* Zr-for-Hf substitution at the (100)-plane 180° ferroelectric domain wall in o-phase (Pca2_1) HfO2, defect of charge 0 at (0, 0, 0) in paraelectric parent coordinates, one per 51 Å² of wall, tetragonal pattern unreversed, polar layers unshifted: r2SCAN+rVV10 shortest bond distance around Zr at the energetically preferred domain-wall site 2.04 Å, q_Bader(Zr) at the most stable domain-wall site 2.70 e, shortest bond length of Zr in the energetically favored domain 2.03 Å, Bader partial charge of the zirconium atom in its preferred domain 2.69 e